The H interstitial (H(i)) in zinc blende ZnTe (charge -1) was studied in HSE06 (remark: rough, as an atom is too loosely held to be harmonic), where its spring constant along the line from hydrogen to the 6th closest tellurium atom equals 0.3 eV/Å².